Simulation summary

crystal; symmetry; system; functional; remark; ω_max(Γ) [cm-1]
ordered TaNbGe0.5Si0.5; P4mm; on the lattice of Ta2Zr2GeSi; PET-OMat-S (machine-learned potential); without LO-TO splitting; 338
L12 HfPt3; Pm-3m; -; LDA; without LO-TO splitting; 173
ordered ZrIn0.5Al0.5; P4/mmm; +1% biaxial strain in the (100) plane; LDA; without LO-TO splitting; 307
IrAg2CuAl4; P3m1; -1.6% uniaxial strain along [11-20]; PET-MAD-S 1.6 (machine-learned potential); without LO-TO splitting; 378